Simulation summary

| Compound | Space group | Functional | Bulk modulus K [GPa] |
|---|---|---|---|
| GaSnBi | I4mm | DFT-HSE06 | 54 |
| cubic sodium uranate(V) | Pm-3m | DFT-PBEsol | 142 |